DFT results

amorphous In-Zn oxide (In:Zn = 2:1), O atom (neighbours In at 2.04 Å (which has 4 O), In at 2.11 Å (5 O), In at 2.30 Å (5 O), In at 2.35 Å (6 O); 2.62 Å from the defect) at an O vacancy holding one H (charge +1; as H on metal; the missing O was bonded to 3 In and 1 Zn; nearest metals In at 1.9 Å, In at 2.3 Å, In at 2.3 Å, Zn at 2.7 Å and In at 3.3 Å) by LAK on r2SCAN geometries (remark: such values missed their lab check; a learned potential made the glass) => ¹⁷O quadrupolar coupling constant C_Q -1.69 MHz, electric-field-gradient (EFG) asymmetry η 0.78
amorphous Ga-Zn mixed oxide with a molar Ga-to-Zn ratio of 5:1, O atom (bonded to 2 Ga and 1 Zn; 2.48 Å from the defect) at interstitial H (charge -1; as H on metal; nearest metals Ga at 1.6 Å, Ga at 2.1 Å, Ga at 2.5 Å, Ga at 3.0 Å and Ga at 3.7 Å) by LAK on r2SCAN geometries (remark: such values missed their lab check; a learned potential made the glass; usually not the lowest form at this charge; includes a lasting rearrangement of the glass) => ¹⁷O quadrupolar coupling constant C_Q 4.73 MHz
amorphous Ga-Zn mixed oxide with a molar Ga-to-Zn ratio of 2:1, O atom (bonded to 3 Ga and 1 Zn at 1.85 to 2.29 Å), defect-free, quenched sample 3 by LAK on r2SCAN geometries (remark: such values missed their lab check; a learned potential made the glass) => ¹⁷O quadrupolar coupling constant C_Q 2.16 MHz
amorphous Ga-Zn mixed oxide with a molar Ga-to-Zn ratio of 1:2, O atom (bonded to 2 Ga and 1 Zn; 3.41 Å from the defect) at an O vacancy (charge +2; the missing O was bonded to 1 Ga and 2 Zn; nearest metals Zn at 1.9 Å, Ga at 2.2 Å, Zn at 2.6 Å, Ga at 3.2 Å and Ga at 3.9 Å) by LAK on r2SCAN geometries (remark: such values missed their lab check; a learned potential made the glass; includes a lasting rearrangement of the glass) => ¹⁷O quadrupolar coupling constant C_Q 4.57 MHz